Sn substituting for Pb in La2Pd2Pb [P4/mbm] (1 in 6) was studied in r2SCAN, where its a equals 8.017 angstrom, its unit-cell edge length c equals 3.925 angstrom, its average bond length at the dopant site (14 nearest neighbors) equals 3.469 angstrom and its relative change in mean atomic volume equals -0.331 %.

the magnesium titanium nitride MgTiN2 [R-3m] was studied in MACE-MPA-0 (machine-learned potential), where its formation energy equals -1.4 eV per atom.

K2Pb2AsSb [P3m1] was studied in PBEsol (remark: without LO-TO splitting), where its highest phonon wavenumber at q = 0 (without LO–TO splitting) equals 168 cm⁻¹.

intermetallic Ti2WAl9 [Fmmm] was studied in r2SCAN+SOC (remark: doubtful: it includes the strain energy of another functional's geometry), where its formation energy equals -0.4 eV per atom.

Within r2SCAN, In substituting for Au (site 4 of 4) in Mn2Au9Ag [P4/mmm] (1 in 18) (remark: not the ground state) is found to have an electronic DOS in a window of about ±0.4 eV centered on the Fermi energy of 0.328 states/eV per atom, a spin polarisation of the electronic states near the Fermi level of -21.62 %, a total spin moment per cell of 18.21 μ_B and a maximum spin magnetic moment on a single atom of 4.475 μ_B.

A neutral vacancy on the zinc sublattice in tin zinc selenide SnZnSe2 [Pmmn] (pure-element reservoirs, 32-atom supercell) was studied in vdW-DF-cx (remark: doubtful: it includes the strain energy of another functional's geometry), where its formation energy E_f equals 0.6 eV.

Within r2SCAN, MgCu5O8 [I-4m2] (remark: not the ground state; doubtful: the cells may be in different spin or electronic states, so their differences needn't come from the stated change) is found to have an electronic DOS in a window of about ±0.4 eV centered on the Fermi energy of 0.262 states/eV per atom and a spin polarisation of the electronic states near the Fermi level of 70.65 %.

Within LDA, the (010) surface of InGaB2As4 [P1] (3.7 Å film) is found to have a CBM depth below vacuum of 4.0 eV.

Within rVV10, a two-dimensional (2D) nanosheet of tin arsenide SnAs [R3m] (thickness 1 layer) is found to have an E_vac − E_VBM of 5.5 eV.

Hf3ZrC2N2 [R3m] was studied in HISS, where its electronic DOS in a window of about ±0.2 eV centered on the Fermi energy equals 0.180 states/eV per atom.

Arsenic substituting for sulfur (site 2 of 2) in Cu2HgSnS3Te [Cm] (1 in every 12 substituted) was studied in HSE06, where its substitutional energy equals 1.4 eV.

Within GAM, intermetallic Mg2Hf2Ti [I4/mmm] is found to have an electronic DOS in a window of about ±0.4 eV centered on the Fermi energy of 0.814 states/eV per atom.

Ag2WSe4 [I-42m] was studied in HISS, where its calculated energy gap equals 1.8 eV.

Within PBEsol, the silver palladium zinc silicide Ag3PdZn2Si4 [C2] is found to have a volume of 17 A^3/atom.

Within BEEF-vdW, iodine substituting for tellurium (site 3 of 4) in Mo3VS4Te4 [Pm] (1 in every 8 substituted) (remark: doubtful: it includes the strain energy of another functional's geometry) is found to have a substitutional energy of 0.8 eV.

the (111) intermetallic CoPt3 surface [Pm-3m] (thickness t = 11.1 Å) was studied in r2SCAN (remark: doubtful), where its electronic DOS in a window of about ±0.2 eV centered on the Fermi energy equals 0.801 states/eV per atom and its spin polarisation of the electronic states near the Fermi level equals -7.52 %.

Within r2SCAN+rVV10, Ti2Cr2C3N [R-3m] is found to have a volume of 9 A^3/atom.

Within PBEsol, intermetallic Pd6AuIn8 [R-3] (remark: without LO-TO splitting) is found to have a highest phonon wavenumber at q = 0 (without LO–TO splitting) of 194 cm⁻¹.

A film with its surfaces parallel to the (101) planes of intermetallic Hf3Ru2Pd (~12 Å thick ({310} of the parent cubic lattice), outermost Ru replaced by Fe) was studied in r2SCAN, where its net magnetization equals 0.2 Bohr magnetons per atom.

Within r2SCAN, the osmium indium oxide OsInO4 [P21/c] is found to have a 589 nm reflectivity of 22.59 %, an index of refraction n for 589 nm light of 2.802, an optical constant k at λ = 589 nm of 0.149, an index of refraction n for 193 nm light of 2.007 and an optical constant k at λ = 193 nm of 1.170.

Within BEEF-vdW, Zr substituting for Ti in TiNb2 [I4/mmm] (1 in 9) is found to have an electronic DOS in a window of about ±0.4 eV centered on the Fermi energy of 1.619 states/eV per atom.

A two-dimensional (2D) nanosheet of platinum palladium selenide PtPd3Se8 [C2/m] (2 monolayers) was studied in LDA, where its electronic DOS in a window of about ±0.2 eV centered on the Fermi energy equals 0.386 states/eV per atom.

A neutral H interstitial in CsScHgF6 [P312] (27-atom cell) was studied in LDA, where its calculated max. energy gap near E_F equals 2.279 eV and its calculated electronic gap between occupied and empty levels equals 0.184 eV.

Within PBEsol, the (100) intermetallic ScZr2Ni2 surface [P4/mbm] (thickness t = 10.9 Å) is found to have an electronic DOS in a window of about ±0.2 eV centered on the Fermi energy of 0.924 states/eV per atom.

Within r2SCAN, the (10-10) intermetallic Ba2Pt3Zn6 surface [P-62m] (thickness t = 13.5 Å) is found to have a surface energy per unit area of 0.7 J m-2.

Within HSE06, silver substituting for palladium (5-fold site) in intermetallic Sr3Pd4Sn7 [P-1] (1 in every 8 substituted) is found to have an electronic DOS in a window of about ±0.4 eV centered on the Fermi energy of 0.378 states/eV per atom.

Within LDA, 1T-HfSe2 [P-3m1] is found to have a harmonic mean of the directional hole effective masses of 0.219 m0.

Within PBEsol, Cu substituting for Ag in chalcopyrite AgInS2 [I-42d] (1 in 8) is found to have a calculated electronic gap between occupied and empty levels of 0.172 eV and a calculated max. energy gap near E_F of 0.378 eV. When undoped AgInS2 (chalcopyrite, I-42d) is measured, the band gap is 1.87 eV (direct).

SrCa2ZnN [Pmmm] was studied in optPBE-vdW, where its electronic DOS in a window of about ±0.4 eV centered on the Fermi energy equals 0.708 states/eV per atom.

Tungsten substituting for chromium (site 1 of 2) in chromium carbide Cr3C2 [Cmcm] (1 in every 18 substituted) was studied in r2SCAN, where its a equals 2.815 angstrom, its unit-cell parameter b equals 9.198 angstrom, its unit-cell edge length c equals 6.938 angstrom, its average bond length at the dopant site (4 nearest neighbors) equals 2.055 angstrom and its relative change in mean atomic volume equals 1.906 %.

Silver substituting for gold (next to 12 Au) in intermetallic PdAu7 [Fm-3m] (with 3.57% silver) was studied in WC (remark: doubtful: the k-mesh, or the interpolation on it, may be too coarse), where its electronic DOS in a window of about ±0.4 eV centered on the Fermi energy equals 0.284 states/eV per atom.

Within PBEsol, a neutral vacancy on the tantalum sublattice in intermetallic TiTaAl2 [P4/mmm] (pure-element reservoirs, 32-atom supercell) is found to have a formation energy E_f of 1.4 eV.